Simulation summary

formula & symmetry & case & functional & remark & isotropic ¹³C hyperfine coupling constant [MHz] & anisotropic ¹³C HFC A_aniso (A∥ = A_iso + 2A_aniso) [MHz] \\
\hline
4H-SiC & P63mc & vacancy of C next to a vacancy of Si, 4H polytype, charge +1, spin 3/2, on the hexagonal site of C and the hexagonal site of Si, about C3v symmetry, nucleus: C with 4 Si at 1.88 to 1.89 Å, 2.91 Å from the atom with the most spin, mean of 6 alike & r2SCAN on HSE06 geometries & a state with opposed spins is lower; not HSE06's ground state; in a test radical the isotropic part was over 25% off the all-electron value & 7.62 & 1.73 \\